Simulation summary

Ta2RuAu (space group P4/mmm) | r2SCAN | shear modulus μ: 60 GPa | modulus of elasticity: 166 GPa
ZnInGa2AsS4 (space group P1, No. 1) | r2SCAN+rVV10 | shear modulus μ: 27 GPa | modulus of elasticity: 68 GPa
lutetium zinc gold oxide LuZn3AuO5 (space group R3m, No. 160) | r2SCAN | shear modulus μ: 40 GPa | modulus of elasticity: 110 GPa
Bi2TeS2 (space group Pnma, No. 62) | r2SCAN+D4 | shear modulus μ: 14 GPa | modulus of elasticity: 37 GPa
HfNi5 (space group F-43m) | r2SCAN | shear modulus μ: 101 GPa | modulus of elasticity: 260 GPa
Ir6ZnGa2Al3 intermetallic (space group Immm, No. 71) | r2SCAN | shear modulus μ: 123 GPa | modulus of elasticity: 317 GPa
GaAsO4 (space group P2_1/c, No. 14) | r2SCAN+rVV10 | shear modulus μ: 133 GPa | modulus of elasticity: 334 GPa
lithium cadmium aluminum fluoride LiCdAlF6 (space group P6_322, No. 182) | r2SCAN+rVV10 | shear modulus μ: 37 GPa | modulus of elasticity: 98 GPa